Computed values

AlN:B,Gd (4.17 and 4.17 cat%, respectively), layered hexagonal structure with the layers fixed flat, fully relaxed, single Al₄₄B₂Gd₂N₄₈ SQS; r2SCAN (remark: not checked against measurements); E − Ewz: 281.6 meV per formula unit
Mn substituting for Cu at the coincidence interface of Al-terminated θ-CuAl₂(001) with Ta-terminated WC-type TaN(0001), 1 solute per 1.08 nm², 3:15 surface unit cell match, twist angle 15°, TaN strain 0.1% and -3.7%; r2SCAN (remark: this method missed its lab check; an idealized interface, with no sites tried inside the TaN; may depend strongly on the coverage; the host has moments that may be an artifact; the conductor would break within itself first; the fracture surfaces are metastable); Rice-Wang change in work of separation per solute atom, solute on the CuAl₂ fracture surface (negative if embrittling): -0.23 eV; change in work of separation per unit area, solute on the CuAl₂ fracture surface: -0.03 J/m2
pristine (111) facet of Ni, ordered monolayer of the phosphonic acid C6H7O3P (R-PO(OH)2 → RPO3H* + ½ H2, R = phenyl), 4.81 molecules/nm², 2 per cell; optB88-vdW on rev-vdW-DF2 geometries (remark: not checked against measurements; noisy by about 0.05 eV); work function of the surface without the monolayer: 5.39 eV
CH₃OH* dissociation to CH₂OH* and H* on Rh(111) with 1.9 preadsorbed methylcyclopentadienyl groups per nm², 1.57 nm² surface supercell; rev-vdW-DF2; C-H bond length in the transition state (breaking bond): 1.51 Å; magnitude of the imaginary frequency at the transition state in the rigid-slab approximation: 888 cm^-1; net charge on the adsorbate at the saddle point (Bader partitioning): -0.05 e; ZPE difference between transition state and initial state: -0.15 eV
single CO molecule + free-standing monolayer h-BN with an 16-atom, four-ring pyrene-shaped pore and 10 rim atoms each terminated by one H, relaxed defect has out-of-plane asymmetry, one face labeled upper, at the transition state for passing through it; r2SCAN+rVV10; C-O bond length in the molecule: 1.136 Å; pore expansion (mean in-plane displacement of the nearest atoms away from the guest): 0.01 Å; maximum displacement of the membrane atoms: 0.65 Å; substrate deformation energy: 0.02 eV; total m_spin: 0.00 μB
CHCCCHCCHO* → CHCCCHCCO* + H* on Ir(100); optB88-vdW//rev-vdW-DF2 (remark: not checked against measurements); ΔE_rxn (species adsorbed separately): -0.06 eV
pristine palladium (111) substrate, C atom (in C6H18N3Si; bonded to 3 H and N; 4.7 Å above the adsorbate-free surface's top heavy atom; one of 5 alike) of reacted SiH(NMe2)3 (split into C6H18N3Si (on Pd) and H (on Pd)), surface concentration Γ = 0.95 nm⁻²; PBEsol ΔSCF on r2SCAN+rVV10 geometries (remark: not checked against measurements; other products may be lower; the hole is probably overscreened in this small cell; a charge-transfer final state, so the main line may lie higher); ΔBE(C 1s) vs. C bonded to 3 H and N in SiH(NMe2)3(g) (adsorbate-free surface work function added): 0.29 eV
single layer of SnS-type SnGeSeTe with Ge and Te in the upper sublayer and Sn and Se in the lower sublayer, homogeneous polarization reversal with the lattice held fixed; r2SCAN (remark: not checked against measurements); switching energy barrier: 142.23 meV per 4-atom cell
RuCp2 adsorbed on Al/Ru-terminated RuAl(110); r2SCAN+rVV10//rev-vdW-DF2 (remark: the same calculation in rev-vdW-DF2 missed its lab check on binding energies; the slab's lower magnetic state isn't used); harmonic free energy of adsorption at 10 Pa and 200 °C: 0.20 eV; harmonic free energy of adsorption at 10 Pa and 300 °C: 0.45 eV; harmonic free energy of adsorption at 10 Pa and 400 °C: 0.70 eV
reaction Ti(N(CH3)2)2Cl2* → Ti(N(CH3)2)2Cl* + Cl* on Si-terminated C54-TiSi2(111) precovered with 7.3 CH3 per nm², 1.36 nm² surface supercell; rev-vdW-DF2 (remark: the layer has a lower arrangement that the search missed; the surface itself rearranges; counts from the reactant's rearranged layer; the top may be too high, as its layer is in a higher form than the reactant's; may include a further rebuilding of the surface); Ti-Cl bond length in the transition state (breaking bond): 3.49 Å; magnitude of the imaginary frequency at the transition state in the rigid-slab approximation: 28 cm^-1; net charge on the adsorbate at the saddle point (Bader partitioning): -0.19 e; ZPE difference between transition state and initial state: 0.01 eV
SiH2(NEt2)2 adsorbed on bare bixbyite In2O3(111), coverage 0.56 per nm², intact; ωB97M-V//r2SCAN+rVV10 (remark: not checked against measurements; at best metastable, as a reacted form is lower in r2SCAN+rVV10); Ead (negative values indicate attraction to the surface): -2.27 eV
Zr hopping along the Cu/TiN coincidence interface (Cu(111) ∥ TiN(111), N-terminated), 4:3 surface unit cells, twist angle 30°, in-plane strain in TiN of -2.4% and -2.4%; RPBE (remark: the same calculation in r2SCAN missed its lab check; an idealized interface; may depend on the cell's width); solute segregation energy from the preferred site in bulk copper (negative for binding): -2.96 eV
cubic Y₂O₃, Si_Y, 6-coordinate Y site, mean Y–O bond length 2.28 Å, spin-only moments 1 μB (charge +2) and 0 μB (charge +1); HSE06; double donor level (+2/+1) above Ev: 0.69 eV; double donor level (+2/+1) below Ec: 4.96 eV
SiO₂(101) (α-cristobalite, 4.9 single silanols/nm²), band of the antisymmetric Hf-N stretch of N bonded to two C and Hf (mixed with the rock of CH3 bonded to N; symmetric N-C stretch of CH3 bonded to N; one mode per cell) at the reacting site after the step Mg-O-H* + Hf(NMe2)4 → Mg-O-Hf(NMe2)3* + HNMe2 (earlier: MgCp2 binds at O-H and loses Cp as CpH, then H2O replaces the grafted group's Cp with OH, releasing CpH), 1.6 nm² supercell; rev-vdW-DF2 (remark: such values missed their lab check in r2SCAN+rVV10; the product may have lower forms); ν̃_harm: 528 cm^-1
monoclinic HfO₂ (P2₁/c), Sn_Hf-Ta_Hf, spin magnetic moments of 0 and 1 μB in charge states -1 and -2, respectively, metastable in charge state -1; HSE06; double acceptor level (-1/-2) above Ev: 4.96 eV; double acceptor level (-1/-2) below Ec: 0.76 eV
α-Ge, B_Ge, q = -1; r2SCAN + T-matrix (remark: not checked against measurements); lowest phonon scattering resonance frequency (sharp or broad) from phase-shift analysis: 3.8 THz